1. individual H adatom on a bare (1̄11)-oriented monoclinic ZrO₂ substrate: r2SCAN+rVV10 (remark: may depend on the cell and k-mesh) nearest-neighbour distance to O at the preferred adsorption site 0.96 Å, zad − z_top(clean) at the lowest-energy site 0.71 Å, Bader partial charge at the energetically preferred site 0.58 e, abs(ms) of the adatom from Hirshfeld partitioning, lowest-energy adsorption site 0.00 Bohr magnetons
2. individual Pt adatom on a bare (1̄11)-oriented monoclinic HfO₂ substrate: r2SCAN+rVV10 nearest-neighbor O distance at the saddle point of the minimum-barrier hop 2.06 Å, adatom height at the transition state of the easiest hop, relative to the clean surface's outermost atom 0.68 Å, net atomic charge from Bader analysis at the saddle of the easiest hop -0.12 e, abs(ms) of the adatom from Hirshfeld partitioning, saddle point of the lowest-barrier hop 0.00 Bohr magnetons
3. single H adatom on clean MgO(100): r2SCAN+rVV10 nearest-neighbor O distance at the saddle point of the minimum-barrier hop 1.40 Å, adatom height at the transition state of the easiest hop, relative to the clean surface's outermost atom 1.38 Å, net atomic charge from Bader analysis at the saddle of the easiest hop -0.17 e, abs(ms) of the adatom from Hirshfeld partitioning, saddle point of the lowest-barrier hop 0.42 Bohr magnetons
4. single bismuth atom supported on bare α-Al₂O₃(0001): r2SCAN+rVV10 nearest-neighbor O distance at the saddle point of the minimum-barrier hop 2.60 Å, adatom height at the transition state of the easiest hop, relative to the clean surface's outermost atom 2.15 Å, net atomic charge from Bader analysis at the saddle of the easiest hop 0.03 e, abs(ms) of the adatom from Hirshfeld partitioning, saddle point of the lowest-barrier hop 0.84 Bohr magnetons